1. silver manganese vanadium sulfide Ag$_3$Mn$_3$VS$_8$ [R$\bar{3}$m, No. 166], under biaxial strain of +1.5% in the (0001) plane: BEEF-vdW density of states within about 0.4 eV of the Fermi level 0.487 states/eV per atom, spin polarisation near the Fermi level 41.05 %, largest spin moment on one atom 3.533 μB
2. Y$_6$Ir$_4$AgAu intermetallic [I4/mmm, No. 139]: HSEsol density of states within about 0.4 eV of the Fermi level 0.445 states/eV per atom
3. ScPd$_3$ intermetallic [Pm$\bar{3}$m, No. 221], cell fixed to that of CmPd3: DFT-PBEsol (remark: doubtful) density of states within about 0.4 eV of the Fermi level 0.758 states/eV per atom
4. MnCdAl$_2$ intermetallic [I4/mmm, No. 139]: DFT-HSE06 density of states within about 0.4 eV of the Fermi level 0.246 states/eV per atom, largest spin moment on one atom 3.849 μB
5. titanium niobium oxide TiNb$_3$O$_8$ [P$\bar{3}$m1, No. 164]: rev-vdW-DF2 density of states within about 0.4 eV of the Fermi level 0.637 states/eV per atom, spin polarisation near the Fermi level 47.82 %, largest spin moment on one atom 0.579 μB
6. ordered Zr$_{0.375}$Hf$_{0.625}$Si [Pm, No. 6]: DFT-PBEsol density of states within about 0.4 eV of the Fermi level 0.286 states/eV per atom
7. AsP$_3$S$_4$Sc$_8$ [R$\bar{3}$m, No. 166]: MS0 density of states within about 0.4 eV of the Fermi level 0.351 states/eV per atom
8. Ta5B6 [Cmmm]: DFT-PBEsol density of states within about 0.4 eV of the Fermi level 0.254 states/eV per atom
9. Ag$_2$AsS$_3$SeZn [Cc, No. 9]: MGGAC density of states within about 0.4 eV of the Fermi level 0.312 states/eV per atom
10. Ru$_2$ZnGa intermetallic [I4/mmm, No. 139], constrained to the Fe$_2$ZnGa lattice: HISS density of states within about 0.4 eV of the Fermi level 0.560 states/eV per atom
11. BrCl$_2$Cu$_3$Te$_6$ [P1, No. 1], constrained to the Au$_3$Te$_6$BrCl$_2$ lattice: DFT (LDA) density of states within about 0.4 eV of the Fermi level 0.288 states/eV per atom
12. Ti2W2SSe7 [P3m1]: SCAN density of states within about 0.4 eV of the Fermi level 0.259 states/eV per atom
13. scandium chromium boride ScCrB$_4$ [Cmmm, No. 65]: DFT-r2SCAN density of states within about 0.4 eV of the Fermi level 0.214 states/eV per atom
14. EuZn [Pnma], on the lattice of EuAg: DFT-PBEsol density of states within about 0.4 eV of the Fermi level 2.569 states/eV per atom, spin polarisation near the Fermi level 73.35 %, shear modulus (Hill average) 10.58 GPa, Young's modulus (Hill average) 28.13 GPa, largest spin moment on one atom 6.873 μB, Poisson's ratio (Hill average) 0.329
15. MnPt$_2$Cd intermetallic [P4/mmm, No. 123]: DFT-PBEsol density of states within about 0.4 eV of the Fermi level 0.622 states/eV per atom, largest spin moment on one atom 3.510 μB
16. La$_2$Pt$_8$NiPd intermetallic [P6$_3$/mmc, No. 194]: DFT-r2SCAN density of states within about 0.4 eV of the Fermi level 0.694 states/eV per atom, energy relative to the P-6m2 order -0.164 meV/atom